DFT results

* monoclinic In2 Sc3 Zr15 (space group Pm): r2SCAN meta-GGA energy of formation -0.11 eV/atom
* chalcopyrite AgGaS2 (space group I-42d): r2SCAN meta-GGA energy of formation -0.63 eV/atom; vs experiment: formation enthalpy = -302.8 kJ/mol (298 K, EMF)
* orthorhombic Cu1 La1 Zn2 (space group Cmcm): DFT (PBE) energy of formation -0.30 eV/atom
* U2Pu3Nb2O12 (space group C2/m): r2SCAN meta-GGA energy of formation -3.30 eV/atom
* hexagonal In9 K1 Os2 (space group P6/mmm): r2SCAN meta-GGA energy of formation -0.07 eV/atom
* orthorhombic Ca₂Ge (dicalcium germanide) (space group Pnma): r2SCAN meta-GGA energy of formation -0.72 eV/atom
* rhombohedral Cr3 Mn1 Na3 O8 (space group R-3m): r2SCAN+U energy of formation -2.22 eV/atom
* rhombohedral Ag3 Cs1 K2 P2 (space group R-3m): r2SCAN+rVV10 energy of formation -0.42 eV/atom
* orthorhombic Na2 O2 Zn1 (space group Ibam): r2SCAN+U energy of formation -1.57 eV/atom; vs experiment: Na2 O2 Zn1 (phase not stated): formation enthalpy = -188 kcal/mol (298 K)
* triclinic Be2 Mg3 N10 Si5 (space group P1): r2SCAN meta-GGA energy of formation -1.31 eV/atom
* tetragonal As2 Na1 Rh4 Sb1 (space group P4/mmm): r2SCAN meta-GGA energy of formation -0.54 eV/atom
* monoclinic K3 Nb5 O10 (space group C2): r2SCAN meta-GGA energy of formation -2.57 eV/atom